| Compound | Space group | Case | Method | Remark | Result |
|---|---|---|---|---|---|
| zircon (ZrSiO4) | - | Ti interstitial (Ti_i) | HSE | a lower state may be missing; less sure for a partly filled d or f shell; the host's gap may be too narrow; this method missed its lab check | (1+/0) thermodynamic transition level above the valence band edge 5.52 eV; (1+/0) thermodynamic transition level below the conduction band edge 0.94 eV |
| cubic ordered In0.75Al0.25As | P-43m | Pt on the In site (Pt_In), an ordered alloy | DD-RSH-CAM | spin-orbit coupling matters here, and is left out; less sure for a partly filled d or f shell | (1+/0) thermodynamic transition level above the valence band edge 0.24 eV; (1+/0) thermodynamic transition level below the conduction band edge 0.92 eV; (0/1-) thermodynamic transition level above the valence band edge 0.65 eV; (0/1-) thermodynamic transition level below the conduction band edge 0.50 eV |
| Y_Mo–V_Se complex in free-standing monolayer 2H-MoSe2 | - | - | HSE | such values missed their lab check | (1+/0) thermodynamic transition level above the valence band edge -0.01 eV; (1+/0) thermodynamic transition level below the conduction band edge 1.99 eV; position of the +1/0 defect transition level relative to E_vac -5.74 eV; (0/1-) thermodynamic transition level above the valence band edge 0.88 eV; (0/1-) thermodynamic transition level below the conduction band edge 1.10 eV; position of the 0/-1 defect transition level relative to E_vac -4.84 eV |
| o-hafnium oxide | Pca2_1 | Sc-Si pair (Sc_Hf–Si_Hf), in its lowest form at each charge | r²SCAN | the pair may not be bound; not checked against measurements | (2-/3-) thermodynamic transition level above the valence band edge 4.57 eV; pressure coefficient of the energy separation from the VBM up to the (-2/-3) level 36 meV/GPa; pressure derivative of the (-2/-3) level depth below the conduction-band minimum -24 meV/GPa |